With MACE-MPA-0 (machine-learned potential), we obtain for La_Rh× in LaRh2Zn3 (P6/mmm) (36-atom supercell, elemental reference states) an energy of formation of 1.43 eV.
With PBEsol, we obtain for Cd substituting for Mg in MgAg6Bi (P-6m2) (1 in 6) an electronic density of states near the Fermi level (within about 0.4 eV) of 0.315 states/eV per atom.
Calculations on a (10-10)-oriented RuCuZn2 surface (R-3m) (7.7 Å thick film) with HSE06 yield a computed band gap of 0.00 eV.
Calculations on a neutral La-on-Ga antisite (12-fold site) in Mg2La3Ga9 (C2/m) (28-atom cell) with PBEsol yield an electronic density of states near the Fermi level (within about 0.4 eV) of 0.450 states/eV per atom.
Calculations on Pd_W× in WPd2 (I4/mmm) (27-atom supercell) with r2SCAN yield an electronic density of states near the Fermi level (within about 0.4 eV) of 0.705 states/eV per atom.
With r2SCAN, we obtain for a sheet of AcTlI a computed largest energy gap near the Fermi level of 0.697 eV and a computed HOMO-LUMO energy gap ΔEHL of 0.697 eV.
With r2SCAN, we obtain for Ag_Ni× (4-fold site) in AgNi5Te8 (I-4m2) (28-atom supercell) an electronic density of states near the Fermi level (within about 0.4 eV) of 0.599 states/eV per atom.
Calculations on Zn_Hg (next to 2 Se and 2 Te) in CdHgSeTe (P2) (on 1 of 6 sublattice sites) with revPBE0 yield a computed largest energy gap near the Fermi level of 1.513 eV and a computed HOMO-LUMO energy gap ΔEHL of 1.513 eV.
With rVV10, we obtain for a (100)-oriented NaAuI3 surface (C2/m) (11.0 Å thick film) a computed minimum direct band gap of 0.588 eV.
Calculations on Cu_Cr in WCr4Ga (F-43m) (on 1 of 16 sublattice sites) with r2SCAN yield a lattice parameter along the a axis of 6.719 Å, a mean dopant-site bond length (CN = 6) of 2.415 Å and a relative change in volume per atom of 0.145 %.
Calculations on a freestanding sheet of ordered Sb2S0.5Te2.5 (Cm) (3 ML) with HSE06+D3 yield a computed band gap of 0.34 eV.
Calculations on a neutral Ac interstitial in LiAcSbH (P3m1) (32-atom cell) with PBEsol yield a computed largest energy gap near the Fermi level of 0.457 eV and a computed HOMO-LUMO energy gap ΔEHL of 0.000 eV.
Calculations on Ta5NbIn2 (I4/mmm) with HISS yield an electronic density of states near the Fermi level (within about 0.4 eV) of 0.410 states/eV per atom and a mixing energy relative to Ta3In and Nb3In in the P4/mmm structure of -2.353 meV atom⁻¹.
With HSE06, we obtain for Cd_Ti in L12 TiPt3 (Pm-3m) (on 1 of 8 sublattice sites) (remark: doubtful) a ΔE_sub of 1.62 eV.
Calculations on Li2SiTeO6 (R3) with SCAN yield a computed largest energy gap near the Fermi level of 4.418 eV and a computed HOMO-LUMO energy gap ΔEHL of 4.418 eV.
Calculations on a neutral P vacancy (site 1 of 4) in InGa2P2As (P3m1) (36-atom cell, from the pure elements) with r2SCAN+SOC yield an energy of formation of 3.72 eV.
With r2SCAN, we obtain for Mn_Mo (next to 2 Cu, 8 Mo and 4 Ru) in Mo2RuCu (P4mm) (on 1 of 16 sublattice sites) an electronic density of states near the Fermi level (within about 0.4 eV) of 0.900 states/eV per atom, a spin polarization near the Fermi level of -0.31 %, a M_tot per cell of 1.885 Bohr magnetons and a maximum site-projected spin moment of 3.282 Bohr magnetons.
Calculations on a freestanding sheet of GdSI (Pmmn) (2 ML) with r2SCAN+D3(BJ) yield a VBM depth below vacuum of 6.83 eV.
With HSE06, we obtain for N substituting for O (4-fold site) in CaSc2MoO6 (R3) (1 in 24) a computed HOMO-LUMO energy gap ΔEHL of 1.954 eV, a M_tot per cell of 7 Bohr magnetons and a maximum site-projected spin moment of 1.231 Bohr magnetons.
With PBEsol, we obtain for a (010)-oriented MgPtPd4 surface (Cmmm) (17.4 Å thick film) a surface formation energy of 1.85 J/m².
With r2SCAN, we obtain for Rb2Na2ThO4 (C2/m) a lattice parameter along the a axis of 13.11 Å, a b-axis lattice constant of 3.766 Å and a cell length c of 9.224 Å.
With PBEsol, we obtain for Ag_Cu in MoNiCuAl (P4mm) (x_Ag = 25%) an electronic density of states near the Fermi level (within about 0.4 eV) of 0.576 states/eV per atom.
With r2SCAN, we obtain for a neutral Ti-on-Pt antisite in TiPtCuAl (F-43m) (32-atom cell) a mean outward displacement of first-shell atoms from the defect site of 0.024 Å and a largest displacement magnitude among host-lattice atoms of 0.117 Å.
Calculations on a (001)-oriented ordered Sn0.5Ge0.5O2 surface (Pmmm) (9.8 Å thick film) with rigid-ion Morse (force field) yield a surface formation energy of 1.92 J/m².
Calculations on SrNi10Au2B6 (P1) (closely spaced impurity pair) with r2SCAN yield a closest separation of the Au atom pair of 2.696 Å.
With PBEsol, we obtain for ScSnO2 (R-3m) an electronic density of states near the Fermi level (within about 0.2 eV) of 0.105 states/eV per atom, a Voigt–Reuss–Hill shear modulus of 54.60 GPa, a Young's modulus (Voigt–Reuss–Hill average) of 143.2 GPa, a C11 of 222.4 GPa, a C12 of 81.04 GPa and a C13 of 54.81 GPa.
Calculations on Fe substituting for W in D019 WIr3 (P63/mmc) (1 in 6) with HSE06 (remark: doubtful: it includes the strain energy of another functional's geometry) yield a ΔE_sub of 0.07 eV.
Calculations on a (10-10)-oriented wurtzite CdSe surface (7.5 Å thick film) with r2SCAN+D4 yield a VBM depth below vacuum of 5.96 eV. Measurements on CdSe (P63mc) find an ionisation energy of 6.65 eV.
Calculations on Se_S (next to 1 Ag, 2 Y and 1 Zr) in YAgZrS4 (Imma) (on 1 of 16 sublattice sites) with SOGGA11-X yield a computed largest energy gap near the Fermi level of 3.158 eV and a computed HOMO-LUMO energy gap ΔEHL of 3.158 eV.
With MS-B86bl, we obtain for TiSn2PtS8 (P2/m) an electronic density of states near the Fermi level (within about 0.4 eV) of 0.164 states/eV per atom.
With PBEsol, we obtain for As_Al in AlSb (F-43m) (on 1 of 27 sublattice sites) a computed largest energy gap near the Fermi level of 0.418 eV and a computed HOMO-LUMO energy gap ΔEHL of 0.418 eV. When undoped AlSb (sphalerite, F-43m) is measured, the band gap is 1.6 eV (298 K).
Calculations on Cl_S (site 1 of 2) in Zr6B2CS3 (P-1) (on 1 of 9 sublattice sites) with HSE12s yield an electronic density of states near the Fermi level (within about 0.4 eV) of 0.268 states/eV per atom.